Calculated properties

Formula & Symmetry & Case & Theory & Remark & γ_surf [J/m2] & observed \\
\hline
(010) Ga3AlAs2P2 surface & No. 8 & 7.9 Å film & SevenNet-l3i5+D3(BJ) (machine-learned potential) & - & 1.0 & - \\
(110) CsCl-type TlI surface & - & 8.9 Å film & PBEsol & - & 0.1 & - \\
(11-20) Sn2CGe surface & No. 160 & 5.9 Å film & LDA & - & 0.5 & - \\
β-Si3N4 & P63/m & (0001) surface, 7.3 Å film & PBE+D3(BJ) & doubtful: it includes the strain energy of another functional's geometry & 3.1 & Si3N4 (phase not stated): mean surface energy 1.8 J/m² (powder, clean, not oxidised) \\
(010) ZnTiO3 surface & No. 33 & 10.2 Å film & PBE & - & 1.0 & - \\
(11-20) MnSiSb2 surface & No. 156 & 8.1 Å film & LDA & doubtful: it includes the strain energy of another functional's geometry & 0.4 & - \\
(110) HfTaC2 surface & No. 123 & 11.3 Å film & r2SCAN+rVV10 & doubtful: it includes the strain energy of another functional's geometry & 2.0 & - \\
In2AlNSb2 & P3m1 & (11-20) surface, 6.2 Å film & PET-OMat-S (machine-learned potential) & - & 0.2 & - \\
(10-11) Ta2NbC3 surface & No. 189 & 7.5 Å film & optB88-vdW & doubtful: it includes the strain energy of another functional's geometry & 2.4 & - \\
SnPbGe2 & P3m1 & (11-20) surface, 4.5 Å film & PBE+D3 & - & 0.6 & - \\
(100) RuCoGeSi surface & No. 4 & 13.9 Å film & r2SCAN & doubtful: it includes the strain energy of another functional's geometry & 2.2 & - \\
(001) tetragonal WSi2 surface & No. 139 & 3.9 Å film & PBEsol & - & 2.7 & - \\
(010) C54 TiSi2 surface & No. 70 & 10.3 Å film & PET-MAD-S 1.6 (machine-learned potential) & - & 2.0 & - \\
(001) WMo2 surface & No. 69 & 13.3 Å film & EAM (force field) & - & 2.1 & - \\
TiW2 & P-3m1 & (0001) surface, 16.5 Å film & LDA & doubtful: it includes the strain energy of another functional's geometry & 4.3 & - \\
hcp Cu & P63/mmc & (0001) surface, 8.2 Å film & revPBE & - & 1.2 & Cu (Fm-3m): mean surface energy 1.65 J/m² (solid-vapor) \\
rhombohedral BiAlO3 & R3c & (11-20) surface, 5.4 Å film & r2SCAN & - & 0.9 & - \\
(100) Fe5Ni2 surface & No. 12 & 4.1 Å film & r2SCAN & doubtful: it includes the strain energy of another functional's geometry & 2.4 & - \\
(100) Ga3Al2AsSb4 surface & No. 44 & 6.4 Å film & PBEsol & doubtful: the cell's symmetry or starting geometry may have kept it from a lower structure & 0.6 & - \\
(11-20) CdZnTe2 surface & No. 156 & 4.4 Å film & PBEsol & - & 0.2 & - \\
(11-20) BeGeAs2 surface & No. 160 & 9.7 Å film & PBEsol & doubtful: it includes the strain energy of another functional's geometry & 0.9 & - \\
(100) Ba2Sb surface & No. 139 & 5.3 Å film & PET-OMAD-S (machine-learned potential) & - & 0.2 & - \\
In4GaSb5 & Imm2 & (100) surface, 6.8 Å film & PBEsol & - & 0.5 & - \\
(110) FeCo2Pt3 surface & No. 123 & 5.6 Å film & EAM (force field) & - & 2.6 & - \\
(010) HfSnO4 surface & No. 65 & 3.4 Å film & PBEsol & - & 2.1 & - \\
(100) Mn2RuPtP2 surface & No. 31 & 7.3 Å film & PBEsol & - & 1.7 & - \\
(11-20) GaScN2 surface & No. 160 & 8.3 Å film & MACE-MPA-0 (machine-learned potential) & - & 1.2 & - \\
(11-20) CdHgS2 surface & No. 156 & 4.2 Å film & PET-MAD-S 1.6 (machine-learned potential) & - & 0.3 & - \\
(11-20) AgInSn surface & No. 156 & 6.9 Å film & PBEsol & - & 0.5 & - \\
(10-10) NiAs-type PtSb surface & - & 14.6 Å film & vdW-DF-C09 & doubtful: it includes the strain energy of another functional's geometry & 1.0 & - \\
thortveitite (Sc2Si2O7) & No. 12 & (110) slab, 5.0 Å film & AM05 & doubtful: it includes the strain energy of another functional's geometry & 1.0 & - \\
FeB-type HfSi & Pnma & (100) surface, 6.8 Å film & PBE & doubtful: it includes the strain energy of another functional's geometry & 2.5 & - \\